First-principles data

1. hexagonal MoWSe₂Te₂ (P6̄m2), Se_W×, 24-atom host supercell: rev-vdW-DF2 computed electronic gap between occupied and empty levels 0.000 eV
2. GeSiO4 (Pmn21), N substituting for O (next to 1 Ge and 2 Si), 12.5% N: HSE06@PBE computed electronic gap between occupied and empty levels 2.660 eV, total magnetization of the cell 1 μB, largest atomic spin magnetic moment 0.303 μB
3. marcasite-type OsP2 (Pnnm), neutral Os-on-P antisite, 24-atom cell: r2SCAN+rVV10 (remark: doubtful: the moment doesn't fit the electron count, so bands are partly filled on this k-mesh) computed electronic gap between occupied and empty levels 0.000 eV
4. orthorhombic TiZrBa₂O₆ (Pmm2), vanadium-for-Ti substitution, 1 out of 4: HSE06 computed electronic gap between occupied and empty levels 2.923 eV, total magnetization of the cell 1 μB, largest atomic spin magnetic moment 0.769 μB